DFT results

Calculations on Hf₂PdPt (Amm2) with r2SCAN yield an interband ε2 (3 eV) of 10 and an interband ε2 (5 eV) of 12. With r2SCAN, we obtain for AuCaGaZn₂ (Imm2) an interband ε2 (3 eV) of 6.3 and an interband ε2 (5 eV) of 5.5. With r2SCAN, we obtain for AlBa₂O₁₂Te₃ (R3̄m) an interband ε2 (0.5 eV) of 0.12, an interband ε2 (0.75 eV) of 1.5, an interband ε2 (1 eV) of 0.86, an interband ε2 (1.25 eV) of 0.48, an interband ε2 (1.5 eV) of 0.25 and an interband ε2 (2 eV) of 0.05. Calculations on Al₂MgPd₃ (P4/mmm) with r2SCAN yield an interband ε2 (3 eV) of 5.9 and an interband ε2 (5 eV) of 5.1. With r2SCAN, we obtain for AgPt₂Zn₂ (P4/mbm) an interband ε2 (0.5 eV) of 50, an interband ε2 (0.75 eV) of 33, an interband ε2 (1 eV) of 30, an interband ε2 (1.25 eV) of 24, an interband ε2 (1.5 eV) of 18 and an interband ε2 (2 eV) of 12. Calculations on CoGaHfIr (F4̄3m) with r2SCAN yield an interband ε2 (0.5 eV) of 32, an interband ε2 (0.75 eV) of 30, an interband ε2 (1 eV) of 13, an interband ε2 (1.25 eV) of 9.5, an interband ε2 (1.5 eV) of 14 and an interband ε2 (2 eV) of 12. Calculations on Ni₄RuTi₅ (P4/mmm) with r2SCAN yield an interband ε2 (3 eV) of 25 and an interband ε2 (5 eV) of 11. Calculations on AlCa₂Ge₃Pt₄ (P4̄m2) with r2SCAN yield an interband ε2 (3 eV) of 6.7 and an interband ε2 (5 eV) of 6.8. Calculations on TiMoGe4 (C2/m) with r2SCAN yield an interband ε2 (3 eV) of 26 and an interband ε2 (5 eV) of 17. With r2SCAN, we obtain for PtYZn₁₁ (C2/m) an interband ε2 (0.5 eV) of 118, an interband ε2 (0.75 eV) of 65, an interband ε2 (1 eV) of 41, an interband ε2 (1.25 eV) of 31, an interband ε2 (1.5 eV) of 25 and an interband ε2 (2 eV) of 17. With r2SCAN, we obtain for AsCaSc (I4/mmm) an interband ε2 (0.5 eV) of 11, an interband ε2 (0.75 eV) of 8.6, an interband ε2 (1 eV) of 8.3, an interband ε2 (1.25 eV) of 6.3, an interband ε2 (1.5 eV) of 6.0 and an interband ε2 (2 eV) of 4.4. With r2SCAN, we obtain for Ti8C5O3 (R-3m) an interband ε2 (3 eV) of 9.4 and an interband ε2 (5 eV) of 9.9. Calculations on FeCu3 (P4/mmm) with r2SCAN yield an interband ε2 (0.5 eV) of 152, an interband ε2 (0.75 eV) of 79, an interband ε2 (1 eV) of 37, an interband ε2 (1.25 eV) of 23, an interband ε2 (1.5 eV) of 18 and an interband ε2 (2 eV) of 17. With r2SCAN, we obtain for IrPtZr₆ (I4/mmm) an interband ε2 (0.5 eV) of 86, an interband ε2 (0.75 eV) of 69, an interband ε2 (1 eV) of 43, an interband ε2 (1.25 eV) of 39, an interband ε2 (1.5 eV) of 37 and an interband ε2 (2 eV) of 24. Calculations on As₄SSc₅ (I4/m) with r2SCAN yield an interband ε2 (3 eV) of 11 and an interband ε2 (5 eV) of 8.4. With r2SCAN, we obtain for IrMg₄Pd₂ (R3̄m) an interband ε2 (0.5 eV) of 66, an interband ε2 (0.75 eV) of 50, an interband ε2 (1 eV) of 32, an interband ε2 (1.25 eV) of 25, an interband ε2 (1.5 eV) of 23 and an interband ε2 (2 eV) of 15. With r2SCAN, we obtain for AlCa₂In (Amm2) an interband ε2 (3 eV) of 7.0 and an interband ε2 (5 eV) of 5.4. With r2SCAN, we obtain for Y5Ag2Ga2 (Cmce) an interband ε2 (0.5 eV) of 57, an interband ε2 (0.75 eV) of 43, an interband ε2 (1 eV) of 37, an interband ε2 (1.25 eV) of 32, an interband ε2 (1.5 eV) of 21 and an interband ε2 (2 eV) of 13. With r2SCAN, we obtain for In₂SnSr (P2₁/m) an interband ε2 (3 eV) of 16 and an interband ε2 (5 eV) of 4.2. Calculations on BLaN (Cmcm) with r2SCAN yield an interband ε2 (3 eV) of 5.9 and an interband ε2 (5 eV) of 4.8. Calculations on Mg₄Zn₅Zr (P4/mmm) with r2SCAN yield an interband ε2 (0.5 eV) of 122, an interband ε2 (0.75 eV) of 96, an interband ε2 (1 eV) of 66, an interband ε2 (1.25 eV) of 45, an interband ε2 (1.5 eV) of 39 and an interband ε2 (2 eV) of 23. Calculations on Mg₃N₆NbZr₂ (C2/m) with r2SCAN yield an interband ε2 (3 eV) of 9.3 and an interband ε2 (5 eV) of 4.3. Calculations on Ge₂IrPtY (P4/nmm) with r2SCAN yield an interband ε2 (3 eV) of 11 and an interband ε2 (5 eV) of 9.1. With r2SCAN, we obtain for NbRu₂Si (P4/mmm) an interband ε2 (0.5 eV) of 26, an interband ε2 (0.75 eV) of 15, an interband ε2 (1 eV) of 9.6, an interband ε2 (1.25 eV) of 22, an interband ε2 (1.5 eV) of 19 and an interband ε2 (2 eV) of 24.